Crystal, Space group, Method, Remark, avg. NN distance at the Pb site (8 neighbors) [Å]
Cd1 O6 Pb2 Zn3, C2, HSE06, doubtful: two programs disagree under PBEsol, 2.760